{"formula": "Mn2O(PO4)", "sg": "C2/c", "xc": "r²SCAN+U", "crystal density [g/cm³]": 3.97}
{"formula": "Sr4Bi2O", "sg": "I4mm", "xc": "r²SCAN+rVV10", "crystal density [g/cm³]": 5.96, "formation energy with respect to competing phases [meV/atom]": -72, "energy of cohesion [eV per atom]": 3.98}
{"formula": "BaHfCl6", "sg": "R-3", "xc": "DFT (PBE)", "crystal density [g/cm³]": 3.36, "energy of cohesion [eV per atom]": 4.26}
{"formula": "NiAs-type titanium(II) sulfide", "experiment": "density = 4.46 g/cm³", "xc": "r2SCAN meta-GGA", "crystal density [g/cm³]": 4.48, "energy of cohesion [eV per atom]": 5.40, "total density of states (TDOS) at E_F [per eV per atom]": 0.706}
{"formula": "BaMgTe2", "sg": "I4/mcm", "xc": "DFT (PBE)", "crystal density [g/cm³]": 5.13, "formation energy with respect to competing phases [meV/atom]": 68, "energy of cohesion [eV per atom]": 3.34}
{"formula": "CsNaBe2F6", "sg": "P21", "xc": "r2SCAN meta-GGA", "crystal density [g/cm³]": 3.05, "formation energy with respect to competing phases [meV/atom]": 39, "energy of cohesion [eV per atom]": 4.79}
{"formula": "PbSn2Br2F4", "sg": "C2/m", "xc": "r²SCAN+rVV10", "crystal density [g/cm³]": 5.88, "energy of cohesion [eV per atom]": 3.81}
{"formula": "MgCo6P4", "sg": "P-6m2", "xc": "r2SCAN meta-GGA", "crystal density [g/cm³]": 6.79, "energy of cohesion [eV per atom]": 4.50, "total density of states (TDOS) at E_F [per eV per atom]": 0.40}
{"formula": "Li2Ba6Cd2S9", "sg": "P3m1", "xc": "r²SCAN+rVV10", "crystal density [g/cm³]": 4.19, "formation energy with respect to competing phases [meV/atom]": 89, "energy of cohesion [eV per atom]": 4.36}
{"formula": "thulium sesquisulfide (Tm2S3)", "sg": "Fddd", "experiment": "Tm2S3 (Ho2S3 type, P21/m): density = 6.27 g/cm³", "xc": "HSE06 hybrid DFT", "crystal density [g/cm³]": 5.83}
{"formula": "SrMnP2", "sg": "P21/m", "xc": "r2SCAN meta-GGA", "crystal density [g/cm³]": 4.02, "formation energy with respect to competing phases [meV/atom]": 41, "energy of cohesion [eV per atom]": 3.89, "total density of states (TDOS) at E_F [per eV per atom]": 0.06}
{"formula": "NaTiCl5", "sg": "P1", "xc": "r²SCAN+U", "crystal density [g/cm³]": 1.91, "formation energy with respect to competing phases [meV/atom]": 27}
{"formula": "Li8Pd9Pb3", "sg": "R-3m", "xc": "DFT (PBE)", "crystal density [g/cm³]": 7.56, "formation energy with respect to competing phases [meV/atom]": 72, "energy of cohesion [eV per atom]": 3.11, "total density of states (TDOS) at E_F [per eV per atom]": 0.34}
{"formula": "Ac2NiMnO6", "sg": "R-3", "xc": "PBE+U", "crystal density [g/cm³]": 8.77}
{"formula": "LuY2H4", "sg": "Immm", "xc": "r2SCAN meta-GGA", "crystal density [g/cm³]": 5.77, "formation energy with respect to competing phases [meV/atom]": 55, "energy of cohesion [eV per atom]": 3.76, "total density of states (TDOS) at E_F [per eV per atom]": 0.28}
{"formula": "B4CO4", "sg": "Cc", "xc": "r2SCAN meta-GGA", "crystal density [g/cm³]": 3.27, "formation energy with respect to competing phases [meV/atom]": 64, "energy of cohesion [eV per atom]": 6.71}